DFT results

PET-OMAD-S (machine-learned potential) run on Sc₂Pb₂CP₂ (P6̄m2, hexagonal) finished: shear modulus (Hill average) = 14.45 GPa, Young's modulus (Hill average) = 39.86 GPa, elastic constant C11 = 81.34 GPa, elastic constant C12 = 57.36 GPa, elastic constant C13 = 27.90 GPa, elastic constant C33 = 108.6 GPa
MACE-MPA-0 (machine-learned potential) run on ordered Zn₁.₅Cd₀.₅Sn₀.₅Si₀.₅O₄ (R3m, rhombohedral) finished: shear modulus (Hill average) = 24.81 GPa, Young's modulus (Hill average) = 70.55 GPa, elastic constant C11 = 204.5 GPa, elastic constant C12 = 137.6 GPa, elastic constant C13 = 117.9 GPa, elastic constant C33 = 204.3 GPa
MACE-MPA-0 (machine-learned potential) run on Ga6O (R-3m) finished: shear modulus (Hill average) = 21.11 GPa, Young's modulus (Hill average) = 54.07 GPa, elastic constant C11 = 82.53 GPa, elastic constant C12 = 32.65 GPa, elastic constant C13 = 22.09 GPa, elastic constant C33 = 58.93 GPa
SevenNet-l3i5 (machine-learned potential) run on TaSiC2 (P3m1) finished: shear modulus (Hill average) = 69.47 GPa, Young's modulus (Hill average) = 187.1 GPa, elastic constant C11 = 308.3 GPa, elastic constant C12 = 131.4 GPa, elastic constant C13 = 152.6 GPa, elastic constant C33 = 345.0 GPa
EAM (force field) run on CoPt (Pmma, orthorhombic) finished: shear modulus (Hill average) = 51.90 GPa, Young's modulus (Hill average) = 144.6 GPa, Poisson's ratio (Hill average) = 0.393, longitudinal speed of sound in a polycrystal = 4.210 km/s, transverse speed of sound in a polycrystal = 1.769 km/s, elastic Debye temperature = 255.2 K [observed: CoPt (phase not stated): Young's modulus = 196.13 GPa (tempered after quenching, partly ordered)]
DFT (PBE) run on 2H-Si₀.₅Ge₀.₅ finished: shear modulus (Hill average) = 55.04 GPa, Young's modulus (Hill average) = 132.6 GPa, energy relative to the P3m1 structure = 11.75 meV/atom, Poisson's ratio (Hill average) = 0.204, Vickers hardness (empirical estimate) = 8.312 GPa
DFT (PBE) run on Li4H3O3I (P21/m) finished: shear modulus (Hill average) = 8.39 GPa, Young's modulus (Hill average) = 21.90 GPa, Poisson's ratio (Hill average) = 0.305, longitudinal speed of sound in a polycrystal = 3.639 km/s, transverse speed of sound in a polycrystal = 1.929 km/s
PET-MAD-S 1.6 (machine-learned potential) run on In₂Ga₃AlP₆ (Cm, monoclinic) finished: shear modulus (Hill average) = 41.72 GPa, Young's modulus (Hill average) = 105.4 GPa